Calculated properties

formula; space group; system; functional; remark; result
monoclinic ZrO2; P21/c; W-for-Zr substitution, chemical potentials referenced to the elemental phases; r²SCAN with HSE06 band edges; not checked against measurements; "midgap formation energy 4.66 eV; preferred defect charge q with the electron chemical potential at mid-gap 2 e"
gas-phase dissociative ionization e⁻ + MeC≡CMe → CH3CC⁺ (rearranged) + CH3 + 2 e⁻; -; parent molecule: 2-butyne; CCSD(T)//ωB97X-D3(BJ); -; thermochemical threshold at 0 K 13.99 eV